Computed values

rev-vdW-DF2 run on monoclinic Li3P11 (space group Cm) finished: density = 2.11 g/cm³, energy above competing phases = -3 meV/atom
r²SCAN run on monoclinic Fe5Ga2Si (space group C2/m) finished: bulk modulus = 150 GPa
r2SCAN+U run on monoclinic Na4ZnO3 (space group Cc) finished: net magnetic moment = 0.00 μB/atom
r2SCAN+rVV10 run on monoclinic Cs2GeSe3 (space group C2/m) finished: bulk modulus = 15 GPa
r²SCAN run on Co2ZnSi (space group Fm-3m) finished: calculated band gap = 0.00 eV
revTPSS run on C49-titanium disilicide finished: calculated band gap = 0.00 eV; vs measured: band gap = 0 eV (C49, metallic, no gap)
HSE06 run on rhombohedral Sr6BiAl(BO3)6 (space group R-3) finished: calculated band gap = 5.56 eV
r2SCAN+rVV10 run on rock-salt sodium fluoride finished: density = 2.92 g/cm³, energy above competing phases = -625 meV/atom, cohesive energy = 3.99 eV/atom; vs measured: density = 2.79 g/cm³ (cubic, single crystal, 298 K), cohesive energy = 761 kJ/mol, or 3.94 eV per atom (heats of formation)
r²SCAN run on rhombohedral La2Zn2Cl (space group R-3m) finished: volume = 24.6 Å³/atom
DFT (HSE06) run on NaV2O4 (space group C2/c) finished: band gap of the HSE06 run from which G0W0 starts = 1.24 eV
r2SCAN+rVV10 run on CdZn2Te3 (space group Cc) finished: bulk modulus = 49 GPa
r²SCAN run on SrZn2As2 (space group P-3m1), (0001) surface finished: surface energy = 0.51 J/m2
a photovoltaic cell's simulation (drift-diffusion, with HSE06's gap and AMSET on r2SCAN's bands) run on orthorhombic ordered Sb2Se1.5S1.5 (space group Pmc21) (remark: without piezoelectric scattering) finished: cell efficiency under the laser at 405 nm = 26.2 %, fill factor under the laser at 405 nm = 82 %, short-circuit current per watt under the laser at 405 nm = 327 mA/W
PBEsol run on hexagonal LiRh (space group P-6m2) finished: volume = 12.9 Å³/atom
r²SCAN run on rhombohedral Ti2Ta2NbC5 (space group R3m) finished: formation energy = -0.81 eV/atom
r²SCAN run on cubic CuNi2Te4 (space group Fd-3m) finished: formation energy = -0.19 eV/atom
r²SCAN run on tetragonal ErCoB (001) (space group P4/nmm), spin-unpolarized finished: work function = 3.39 eV
r2SCAN+rVV10 run on monoclinic BiInO4 (120) (space group P2/c) finished: surface energy = 1.34 J/m2
HSE06 run on monoclinic Li3Ni4SbO8 (space group C2/m) finished: calculated band gap = 3.39 eV
r²SCAN run on FeC2O4·2H2O (space group C2/c) finished: shear modulus = 13 GPa, Young's modulus = 33 GPa
r2SCAN+rVV10 run on hexagonal Ho2CTe (space group P63/mmc) finished: volume = 21.6 Å³/atom
r²SCAN run on orthorhombic MnB (manganese monoboride) (space group Cmcm) finished: shear modulus = 197 GPa, Young's modulus = 469 GPa
r2SCAN+rVV10 run on trigonal GeTe2 (germanium ditelluride) (space group P-3m1), (01-11) face finished: work function = 4.93 eV
r2SCAN+rVV10 run on hexagonal RbAuTe (space group P63/mmc) finished: relative energy of the half-Heusler form = 390 meV per atom
r²SCAN run on CaAg2O4 (space group I41/a) finished: bulk modulus = 111 GPa
LDA against the same mixture run on orthorhombic YCoGa (space group Pnma), compare: mixture finished: energy in LDA above the mixture of its competing phases = -93 meV per atom
r²SCAN run on tetragonal Ti2NbTl (space group P4/mmm), temperature: 300 finished: share of the heat-carrying phonons' scattering that is by four-phonon collisions at 300 K by the Boltzmann equation in r2SCAN = 6.4 %, free path beyond which half of the heat is carried at 300 K by the Boltzmann equation in r2SCAN = 41.0 nm
r2SCAN+U run on scheelite-type strontium molybdate (space group I41/a) finished: shear modulus = 36 GPa, Young's modulus = 92 GPa; vs measured: shear modulus = 33 GPa, Young's modulus = 87 GPa
DD-r2SCANH with spin-orbit coupling run on orthorhombic Ag4Sb2O5 (space group Pnna) finished: excess of the least direct gap over the band gap by DD-r2SCANH = 0.14 eV
r²SCAN run on Ti3C2S (space group P63/mmc) finished: net magnetic moment = 0.00 μB/atom
r²SCAN run on Cr2TiO5 (space group Cmcm) (remark: the magnetic order is undecided) finished: net magnetic moment = 0.75 μB/atom
r2SCAN+rVV10 run on BaZnOSe (space group P63mc) finished: shear modulus = 26 GPa, Young's modulus = 69 GPa